First-principles data

Calculations on an Au atom occupying a Nb lattice site (AuNb) in fergusonite NbGdO$_4$ (substitution level 1/4) with PBEsol+SOC (remark: doubtful) yield a total spin magnetic moment of the cell of 27.81 μB, a maximum local spin moment of 6.737 μB and a maximum on-site orbital magnetic moment (absolute value) of 0.019 μB.
With TM, we obtain for a neutral F interstitial defect ($\mathrm{F_{i}}$) in LaBaNO (space group Pmc2$_1$) (supercell size: 32 atoms) (remark: doubtful: the moment doesn't fit the electron count, so bands are partly filled on this k-mesh) a total spin magnetic moment of the cell of 0.780 μB and a maximum local spin moment of 0.068 μB.
Calculations on an As atom occupying a Te lattice site (AsTe) in Mg$_3$Se$_2$Te (space group Cc) (substitution level 1/8) with r2SCAN meta-GGA yield a total spin magnetic moment of the cell of 1 μB and a maximum local spin moment of 0.417 μB.
With mBEEF, we obtain for a neutral Nb interstitial ($\mathrm{Nb_{i}}$) in Nb$_2$Mg$_2$O$_7$ (space group P$\bar{1}$) (supercell size: 44 atoms) a total spin magnetic moment of the cell of 1 μB and a maximum local spin moment of 0.639 μB.
With r2SCAN meta-GGA, we obtain for a neutral O vacancy (site 3 of 4) in MgCu2P2O8 (space group C2) (52-atom cell) a total spin magnetic moment of the cell of 6 μB and a maximum local spin moment of 0.696 μB.
With r2SCAN meta-GGA, we obtain for a neutral vacant Ba site (VBa) (next to 5 F and 4 O) in CrBa$_2$O$_3$F (space group P4/nmm) (supercell size: 28 atoms) a total spin magnetic moment of the cell of 10 μB and a maximum local spin moment of 2.347 μB.
With GGA-PBEsol, we obtain for a Sn atom occupying a La lattice site (SnLa) in TaLaBa$_2$O$_6$ (space group R$\bar{3}$) (substitution level 1/4) (remark: doubtful) a total spin magnetic moment of the cell of 0.407 μB and a maximum local spin moment of 0.101 μB.
Calculations on a neutral Te interstitial ($\mathrm{Te_{i}}$) in Ag$_2$Te$_3$Mo$_3$O$_{16}$ (space group C2) (supercell size: 24 atoms) with r2SCAN meta-GGA yield a total spin magnetic moment of the cell of 4 μB.
With r2SCAN+D4, we obtain for a neutral vacant H site (VH) in BeH$_2$ (space group I$\bar{4}$2d) (supercell size: 48 atoms) a total spin magnetic moment of the cell of 1 μB and a maximum local spin moment of 0.180 μB.
With r2SCAN+D3(BJ), we obtain for a Sb atom occupying a S lattice site (SbS) (site 2 of 5) in ordered HfSnS$_{2.5}$Se$_{1.5}$ (space group Pm) (substitution level 1/10) (remark: doubtful) a total spin magnetic moment of the cell of 0.333 μB and a maximum local spin moment of 0.122 μB.
Calculations on a neutral Li interstitial defect ($\mathrm{Li_{i}}$) in Cr$_2$ScRbO$_8$ (space group C2/m) (supercell size: 36 atoms) with GGA-PBEsol (remark: doubtful: the moment doesn't fit the electron count, so bands are partly filled on this k-mesh) yield a total spin magnetic moment of the cell of 0.813 μB and a maximum local spin moment of 0.365 μB.
Calculations on Sn substituting for Bi (site 1 of 2) in CaBiO3 (space group R3) (1 in 6) with DFT-LDA yield a total spin magnetic moment of the cell of 0.996 μB and a maximum local spin moment of 0.169 μB.
Calculations on a Cd atom occupying an Au lattice site (CdAu) in AuKRbAs (space group Ama2) (substitution level 1/8) with GGA-PBEsol (remark: doubtful) yield a total spin magnetic moment of the cell of 0.250 μB and a maximum local spin moment of 0.011 μB.
With r2SCAN+rVV10, we obtain for Au substituting for Ti in tetragonal PbTiO3 (space group P4mm) (1 in 8) (remark: doubtful: it relaxed to a cell whose proportions differ from the given one's by over 8%) a total spin magnetic moment of the cell of 1 μB and a maximum local spin moment of 0.407 μB.
With mBEEF, we obtain for a neutral vacant Al site (VAl) (site 1 of 3) in Al$_6$GaYN$_8$ (space group P$\bar{4}$2m) (supercell size: 32 atoms) (remark: doubtful: the cell, or its vacuum, may be too small for this result) a total spin magnetic moment of the cell of 1 μB and a maximum local spin moment of 0.362 μB.
With GGA-PBEsol, we obtain for a neutral vacant N site (VN) (site 1 of 4) in Al$_3$N$_2$P (space group Cm) (supercell size: 36 atoms) (remark: doubtful) a total spin magnetic moment of the cell of 0.110 μB and a maximum local spin moment of 0.007 μB.
With r2SCAN meta-GGA, we obtain for a neutral Cu interstitial defect ($\mathrm{Cu_{i}}$) in FeRaLiF$_6$ (space group P312) (supercell size: 27 atoms) a total spin magnetic moment of the cell of 14 μB and a maximum local spin moment of 3.968 μB.
With PBEsol+D3, we obtain for a neutral Sr vacancy in SrMg2N2 (space group P4mm) (30-atom cell) a total spin magnetic moment of the cell of 2 μB and a maximum local spin moment of 0.388 μB.
Calculations on a neutral Pd vacancy in Co2Pd (space group P-62m) (36-atom cell) with GGA-PBEsol (remark: doubtful) yield a total spin magnetic moment of the cell of 46.92 μB.
Calculations on a Co atom occupying a Si lattice site (CoSi) (site 3 of 4) in ordered Si$_{0.5}$Ge$_{0.5}$ (space group R3) (substitution level 1/24) with AM05 (remark: doubtful: the moment doesn't fit the electron count, so bands are partly filled on this k-mesh) yield a total spin magnetic moment of the cell of 0.748 μB and a maximum local spin moment of 0.493 μB.
Calculations on Ga$_5$NbSe$_9$ (space group P1) (middle dopant–dopant configuration) with SCAN+rVV10 yield a total spin magnetic moment of the cell of 4 μB and a maximum local spin moment of 1.340 μB.
With GGA-PBEsol, we obtain for a Fe atom occupying a Cu lattice site (FeCu) (site 2 of 2) in Cu$_3$PSe$_4$ (space group Pmn2$_1$) (substitution level 1/12) a total spin magnetic moment of the cell of 3 μB and a maximum local spin moment of 2.603 μB.
With TM, we obtain for a neutral vacant Ga site (VGa) (site 2 of 2) in GaBP$_2$ (space group P3m1) (supercell size: 32 atoms) (remark: doubtful: the moment doesn't fit the electron count, so bands are partly filled on this k-mesh) a total spin magnetic moment of the cell of 0.875 μB and a maximum local spin moment of 0.067 μB.
With MS1, we obtain for a Li atom occupying an In lattice site (LiIn) in wolframite NbInO$_4$ (substitution level 1/8) a total spin magnetic moment of the cell of 2 μB and a maximum local spin moment of 0.650 μB.